Calculated properties

Q: What does rev-vdW-DF2 give for Pt3Si (space group C2/m)?
A: The volume is 15.0 Å3/atom.

Q: What does RPBE ΔSCF on r²SCAN+rVV10 geometries give for an N atom (bonded to 2 C and Hf, and to W of the surface; one of 3 alike) of intact adsorbed Hf(NMe2)4 on bare W(110) (coverage 0.88 per nm²) (remark: not checked against measurements; at best metastable, as a reacted form is lower)?
A: The N 1s CLS (reference: N bonded to 2 C and Hf in gaseous Hf(NMe2)4, adsorbate-free surface WF added) is 0.52 eV.

Q: What does r²SCAN + harmonic transition-state theory give for near-interfacial V_O in an amorphous HfO2/SiO2 bilayer, both layers amorphous (1.2 Å into the amorphous HfO2 from interface 1, total charge +2, reaction: H in the O vacancy + H on a nearby anion → the vacancy + H2) (remark: one path at one site in one model; an end point may not be fully relaxed; may include a change elsewhere in the stack; the path dips below its start; the reactants have a lower arrangement; only H's modes are counted; no tunnelling; not checked against measurements)?
A: The hydrogen/deuterium rate ratio of the forward reaction at 125 °C is 3.8 and the hydrogen/deuterium rate ratio of the forward reaction at 400 °C is 2.4.

Task: estimate the r²SCAN with half a core hole result for an O atom (neighbours In at 2.08 Å (which has 5 O), In at 2.09 Å (6 O), In at 2.21 Å (5 O); 3.61 Å from the defect) at an O vacancy (charge 0; the missing O was bonded to 3 In; nearest metals In at 1.9 Å, In at 2.4 Å, In at 3.1 Å, In at 3.7 Å and In at 3.8 Å) in am-In2O3 (1 eV broadening, energies calibrated against the measured ZnO peak) (remark: not checked against measurements; a learned potential made the glass; the structure isn't a minimum in HSE06; it may ionize in a larger cell; includes a lasting rearrangement of the glass).
Answer: O K-edge absorption cross section at the 1st of 3 peaks 1.21 Mb, cross section at the 2nd of 3 maxima in the O K-edge NEXAFS 0.78 Mb and photoabsorption cross-section σ at the 3rd of 3 O K-edge peaks 0.78 Mb

Q: What does DFT (r2SCAN) give for polar o-Hf0.5Zr0.5O2 with 6.25% of the cations replaced by Ga and 1.56% of the O sites left vacant as compensation ((001) film, +2% biaxial strain, Hf15Zr15Ga2O63 SQS cell, single domain, axis 1 = long axis, axis 3 ∥ P (fluorite reference)) (remark: not checked against measurements)?
A: The stiffness coefficient C44 is 73 GPa, the stiffness coefficient C55 is 30 GPa and the stiffness coefficient C66 is 75 GPa.

Q: What does DFT-PBEsol give for polar o-HfO2 with 6.25% of the cations replaced by Sc and 1.56% of the O sites left vacant as compensation ((001) film, 0% biaxial strain, Hf30Sc2O63 SQS cell, single domain, axis 1 = long axis, axis 3 ∥ P (fluorite reference)) (remark: not checked against measurements)?
A: The d33,f along the film normal is -3.09 pm/V.

Q: What does PBEsol on rescaled r²SCAN geometries give for (10-10) cleavage through a layer of substitutional Ga on Al sites in AlN (aluminum nitride) (space group P63mc) (B4 structure, planar density of gallium atoms 1.62/nm², equivalent to 1 in 4 primitive cells of the plane, zero net cell charge, atomic layers 1.79 Å apart at the cleavage plane, each half ending in Al and N) (remark: not checked against measurements; may depend on the slab's thickness)?
A: The change in relaxed cleavage energy per gallium atom (energy of segregation from the crystal to the cleaved surface, negative means embrittlement) is -0.43 eV, the relative change in relaxed work of separation with respect to the pure crystal is -2.4 % and the ideal work of separation to form two relaxed surfaces is 4.58 J/m^2.

Task: estimate the HSE06 on r²SCAN geometries result for a Ga atom (bonded to 4 O at 1.78 to 1.96 Å) in amorphous 3:1:1 indium-gallium-zinc oxide (melt-quench model no. 3, without defects) (remark: such values missed their lab check; a learned potential made the glass).
Answer: ⁷¹Ga quadrupole coupling constant (C_Q) 24.9 MHz

Task: estimate the PBE0-D3(BJ) result for the gas-phase reaction SeH2 + H2O → SeH(OH) + H2 (remark: not checked against measurements).
Answer: enthalpy change of the reaction at 298 K 131.9 kJ/mol and reaction entropy at a temperature of 298 K and a pressure of 1 bar -14 J/(mol K)

Task: estimate the DFT (r2SCAN) result for fcc Cu Σ5 (210)[001] symmetric tilt grain boundary with Ta segregant (substitutional solute on the Cu site, 7.0 atoms nm⁻²).
Answer: d_min(Ta-Cu) 2.66 angstrom, net Bader charge of the Ta solute atom 1.29 e and expansion normal to the boundary relative to the clean boundary 0.38 angstrom

Task: estimate the DFT (r2SCAN) result for a Ga atom (bonded to 4 O; 3.00 Å from the defect) at interstitial H (charge +1; as a hydroxyl; nearest metals In at 2.6 Å, In at 2.7 Å, In at 2.8 Å, Ga at 2.8 Å and Zn at 2.9 Å) in a-InGaZnO4 (cooling rate 270 K/ps) (remark: such values missed their lab check; a learned potential made the glass; includes a lasting rearrangement of the glass).
Answer: ⁷¹Ga quadrupole coupling constant (C_Q) 20.2 MHz and quadrupolar asymmetry 0.73

Q: What does transition-state theory on RPBE//r²SCAN+rVV10 give for the reaction O-H* + O-Mg(C5H5)* → (O)2Mg* + CpH (later ligand exchange; following O-H* + MgCp2 → O-Mg(C5H5)* + CpH; the grafted Mg is bonded to one O and one OH of the surface) on amorphous SiO2 with 4.1 OH groups per square nanometer (1.45 nm² surface cell) (remark: r2SCAN+rVV10 missed its lab check on barriers; one patch of a glass that a learned potential made; the products lie above the transition state)?
A: The common logarithm of the reaction rate constant over the barrier (s⁻¹) at T = 100 °C is 5.8, the common logarithm of the reaction rate constant over the barrier (s⁻¹) at T = 200 °C is 7.3, the common logarithm of the reaction rate constant over the barrier (s⁻¹) at T = 300 °C is 8.2 and the common logarithm of the reaction rate constant over the barrier (s⁻¹) at T = 400 °C is 8.9.

Task: estimate the LAK on r²SCAN geometries result for an In atom (bonded to 4 O; to 5 O without the defect; 1.60 Å from the defect) at an O vacancy (charge +2; the missing O was bonded to 1 In and 3 Zn; nearest metals In at 1.6 Å, Zn at 2.5 Å, Zn at 2.5 Å, Zn at 2.7 Å and Ga at 3.0 Å) in amorphous 1:1:4 indium-gallium-zinc oxide (remark: such values missed their lab check, which had only other elements; a learned potential made the glass).
Answer: quadrupole coupling constant C_Q of ¹¹⁵In 240 MHz

Q: What does r²SCAN+rVV10 give for the reaction RuCpEt(CO)2 → Ru(C5H5)Et(CO)* + CO* (RuCpEt(CO)2 = dicarbonyl(cyclopentadienyl)(ethyl)ruthenium) at a full inhibitor layer of acetylacetone (enol) (bound by Hacac → C5H7O2* + ½ H2; 2.5 per nm²) on Ru(0001) (clean surface) (1.57 nm² supercell) (remark: not checked against measurements; from a constrained structure, not a true saddle; the inhibitors move aside, over an unknown barrier)?
A: The ETS − E(separated reactants) is 0.96 eV, the activation barrier from the adsorbed state is 1.77 eV and the ΔETS, inhibited minus uninhibited surface, each at its best site is 4.12 eV.

Q: What does rev-vdW-DF2 give for an ordered monolayer of the alkene C6H12 (Si-H* + R-CH=CH2 → Si-CH2CH2R*, R = butyl) on Si(111) with every atop Si site capped by one H atom (areal density 3.13 nm⁻², 2-molecule supercell) (remark: this kind of calculation missed its lab check; such changes were mostly too negative)?
A: The surface-dipole contribution to the work function change on coating (vacuum-level step, no band bending) is -0.61 eV.

Q: What does PBEsol + Landauer transport give for the fcc Ir(111) / D022 Al3Ti(112) junction (sequence from the lowest layer up, 13:3 near-coincidence of surface cells, strains within 2.3%, 21° rotation between one crystal's close-packed rows and the next's) (remark: the same calculation in r2SCAN missed its lab check on sharp joins of pure metals; an idealized interface)?
A: The RA product is 1.49 fΩ m², the average reflection probability R for electrons incident from the lower Ir side is 81.0 %, the average electron reflection probability on incidence from the upper Al3Ti is 28.1 % and the G/A (Landauer) is 0.3651 ×10¹⁵ S/m².

Task: estimate the HSE06 (partly with r²SCAN force constants) + T-matrix and Boltzmann transport result for a Zr atom occupying a C lattice site (Zr_C) in 4H-silicon carbide (space group P63mc) (4H structure, zirconium relaxes away from the quasi-cubic carbon site, net charge +2, 1 × 10^20 defects/cm^3, ignoring scattering by free carriers, mean over all directions) (remark: the same calculation in r2SCAN missed its lab check on dopants that give free carriers; the defect's scattering is probably a little low; from a small supercell, whose images affect the defect strongly).
Answer: 300 K lattice thermal conductivity with phonon MFPs boundary-limited to 20 nm 20.3 W/m·K, 300 K lattice thermal conductivity with phonon MFPs boundary-limited to 100 nm 36.0 W/m·K and 300 K lattice thermal conductivity with phonon MFPs boundary-limited to 1000 nm 53.8 W/m·K

Task: estimate the LAK on r²SCAN geometries result for hexagonal GaN (P63mc) with Cd substituting for 2.78% of the Ga atoms (1.2×10²¹ cm⁻³) (periodic charge-neutral doping, pristine r2SCAN lattice constants, SOC not included) (remark: not checked against measurements; its carriers are neither clearly free nor bound).
Answer: magnetic moment per impurity atom 0.95 Bohr magnetons, Cd magnetic moment 0.06 Bohr magnetons and local magnetic moment on the neighbors of Cd 0.43 Bohr magnetons

Task: estimate the RPBE on r²SCAN geometries result for Ni migration by the interstitial mechanism in TiN (space group Fm-3m) (remark: not checked against measurements).
Answer: Em (3D) 1.10 eV and formation energy of the highest transition state for Ni migration, referenced to bulk Ni 6.99 eV

Task: estimate the r²SCAN-D4/SMD//B3LYP-D4 with 12 explicit outer waters result for the aqueous deprotonation reaction [Co(C5H7O2)(H2O)4]⁺ → [Co(C5H7O2)(OH)(H2O)3] + H⁺ (ligand, in any protonation state: acetylacetonate) (remark: the same calculation in ωB97M-V/SMD missed its lab check; the method's mean absolute error on like measurements is 2.6 log units).
Answer: negative base-10 logarithm of the acid dissociation constant at 25 °C 4.8

Task: estimate the PBEsol ΔSCF on r²SCAN+rVV10 geometries result for a Si atom (bonded to C and 3 Cl, and to O of the surface) of intact adsorbed Si(nPr)Cl3 on amorphous Al2O3 bearing 7.2 OH groups per square nanometer (surface coverage 0.90 nm⁻²) (remark: its lab check passed, but had no case like this; one small patch, and a learned potential made the glass; the surface is metastable, as it has a lower form; at best metastable, as a reacted form is lower; a bond of the surface opens).
Answer: Si 2p3/2 binding energy (referenced to the vacuum level of the adsorbate-free surface, calibrated to one measured line) 107.77 eV

Q: What does DFT-PBEsol give for monoclinic (P21/c) HfO2 with Al on 6.25% of the cation sites and compensating vacancies on 1.56% of the O sites (clamped to the polar phase's (111) plane at +1% biaxial strain, in its own lowest orientation, one quasi-random Hf30Al2O63 cell) (remark: not checked against measurements; the monoclinic phase is strongly distorted)?
A: The mean static dielectric constant at fixed strain is 28.0, the clamped out-of-plane static permittivity, long axis ≈55° and twofold axis ≈55° from the film normal, normal within its acute angle is 22.3, the mean high-frequency relative permittivity is 4.83, the smallest principal component of the clamped static dielectric tensor is 17.2, the intermediate principal static dielectric constant at constant strain is 25.2 and the highest principal component of the static clamped-strain permittivity is 41.6.

Q: What does LAK on r²SCAN geometries give for an O atom (bonded to 3 In and 1 Zn; 3.74 Å from the defect) at an O vacancy holding one H (charge +1; as H on metal; the missing O was bonded to 3 In; nearest metals In at 2.1 Å, In at 2.3 Å, In at 2.6 Å, In at 2.9 Å and In at 3.3 Å) in amorphous 5:1:6 indium-gallium-zinc oxide (remark: such values missed their lab check; a learned potential made the glass; the sign means little, as η is near 1)?
A: The ¹⁷O NMR quadrupolar coupling parameter C_Q is 1.85 MHz.

Task: estimate the LAK on r²SCAN geometries result for an O atom (bonded to 1 In and 2 Ga; 2.99 Å from the defect) at an O vacancy (charge 0; the missing O was bonded to 3 In and 1 Ga; nearest metals In at 1.3 Å, Ga at 2.0 Å, In at 2.4 Å, In at 2.5 Å and Zn at 3.1 Å) in amorphous 1:2:1 indium-gallium-zinc oxide (remark: such values missed their lab check; a learned potential made the glass).
Answer: ¹⁷O NMR quadrupolar coupling parameter C_Q 5.32 MHz